InAl2P3 (indium aluminum phosphide) in Immm / DFT-HSE06 (remark: without LO-TO splitting) / top optical phonon: 326 cm⁻¹
TiMoS4 (titanium molybdenum sulfide) in R3m / r²SCAN+D3(BJ) (remark: without LO-TO splitting) / top optical phonon: 455 cm⁻¹
SnGe5S2Te4 in Cm, uniaxial strain ε = +2% along [100] / DFT-r2SCAN (remark: without LO-TO splitting) / top optical phonon: 231 cm⁻¹
SrSnO3 (strontium tin oxide) in Cmcm, uniaxial strain ε = +0.8% along [100] / DFT-r2SCAN (remark: without LO-TO splitting) / top optical phonon: 678 cm⁻¹
VRhCo4 intermetallic in F-43m / DFT-r2SCAN (remark: doubtful; without LO-TO splitting) / top optical phonon: 418 cm⁻¹
LaNaOSe in P4/nmm / DFT-PBEsol (remark: without LO-TO splitting) / top optical phonon: 452 cm⁻¹
Cs3Li3P2 (cesium lithium phosphide) in R-3m / WC (remark: without LO-TO splitting) / top optical phonon: 525 cm⁻¹
Fr2AgScBr2Cl4 in I4/mmm / PET-MAD-S 1.6 (machine-learned potential) (remark: without LO-TO splitting) / top optical phonon: 273 cm⁻¹
Ca4P2IBr in P2/m / DFT-PBEsol (remark: without LO-TO splitting) / top optical phonon: 291 cm⁻¹
InAl4As2Sb3 in Cm / PET-OMAD-S+D3(BJ) (machine-learned potential) (remark: without LO-TO splitting) / top optical phonon: 351 cm⁻¹
Sc2SrSnO6 (scandium strontium tin oxide) in R3 / DFT-PBEsol (remark: without LO-TO splitting) / top optical phonon: 668 cm⁻¹
InGeSb2 in R-3m, constrained to the InSnSb2 lattice / PET-OMat-S (machine-learned potential) (remark: without LO-TO splitting) / top optical phonon: 75 cm⁻¹
Hf3MoIr2 intermetallic in Cmmm / PET-MAD-S 1.6 (machine-learned potential) (remark: without LO-TO splitting) / top optical phonon: 205 cm⁻¹
PtAg3Zn4 intermetallic in P4/mmm / SevenNet-l3i5 (machine-learned potential) (remark: without LO-TO splitting) / top optical phonon: 189 cm⁻¹
CsKBe2Br6 (cesium potassium beryllium bromide) in Cm, biaxially strained by +1.5% in the (100) plane / DFT-r2SCAN (remark: without LO-TO splitting) / top optical phonon: 537 cm⁻¹
Cd3In2GaP3Se3 in Cm / DFT-PBEsol (remark: without LO-TO splitting) / top optical phonon: 344 cm⁻¹